Simulation summary

formula; system; method; remark; log10 of the fractional coverage of physisorbed or chemisorbed intact molecules in equilibrium with the gas at 250 °C, not counting reactions
amorphous SiO₂ with 4.1×10¹⁴ OH/cm²; "pentakis(dimethylamido)tantalum adsorbed on a full inhibitor layer of acetic acid (bound by AcOH + OH* → C2H3O2* + H2O; 3.4 per nm²), less one molecule per cell,, surface cell area 1.45 nm², p = 10 Pa"; transition-state theory on r²SCAN+rVV10; "not checked against measurements; one patch of a glass that a learned potential made; the slab has a lower form; with estimated vibrations"; -8.8